Compound & Space group & System & Method & Remark & Surface formation energy [J m⁻²] \\
\hline
cubic cuprous oxide (Cu₂O) & Pn3̄m & (111) face, slab thickness = 4.9 Å & PBE & doubtful: it includes the strain energy of another functional's geometry & 0.71 \\